Crystal, Symmetry, System, Method, Remark, Result
GaRh3Ge2, P6/mmm, -, GGA-PBEsol, -, bulk modulus 173 GPa
ordered Mg0.5Hg0.25Zn0.25S, I-42m, -, HSE, -, calculated smallest direct gap 2.816 eV; hole mass (harmonic mean over directions) 0.498 m_e
V2Au, C2/m, "+1% biaxial strain in the (100) plane, other dimensions held", HSE, -, "density of states within about 0.2 eV of the Fermi level 0.622 states/eV per atom; energy relative to the unstrained cell 3.631 meV/atom; mean in-plane stress, positive in tension 3.915 GPa"
ReVSe3Te, Pm, (001)-plane biaxial strain: -2%, rev-vdW-DF2, -, "density of states within about 0.2 eV of the Fermi level 0.396 states/eV per atom; energy relative to the unstrained cell 8.730 meV/atom; mean in-plane stress, positive in tension -3.376 GPa"
Y2CrPt3Si4, P-4m2, -, r²SCAN+rVV10, -, density of states within about 0.2 eV of the Fermi level 0.347 states/eV per atom; spin polarisation near the Fermi level -7.68 %; largest spin moment on one atom 2.825 μB
ordered Cs0.75Na0.25Te, Immm, -, PBEsol+D3(BJ), -, volume 44.0 Å³ per atom
CuPt5Co4, P4/mmm, -, GAM, -, calculated band gap 0.00 eV
ZnBeTe2, P-4m2, "biaxially strained by +1.5% in the (001) plane, cell otherwise fixed", GGA-PBEsol, -, lowest optical phonon at the zone centre (negative if imaginary) 73.25 cm⁻¹; mean electronic relative permittivity 8.223; long-wavelength refractive index (mean over directions) 2.868
Ti2SSeTe2, R3m, -, r²SCAN+D3(BJ), -, volume 23.9 Å³ per atom
MoTi7, P4/mmm, -, GGA-PBEsol, -, volume 16.4 Å³ per atom
ordered Hf1.5Ti0.5CS, P-3m1, (0001)-plane biaxial strain: +1.2%, GGA-PBEsol, "doubtful: the average over energy may be far from the value at the Fermi level itself, and can even change the other way", density of states within about 0.4 eV of the Fermi level 0.221 states/eV per atom
hexagonal close-packed molybdenum, -, -, MACE-MPA-0 (machine-learned potential), -, energy relative to the bcc structure 431.5 meV/atom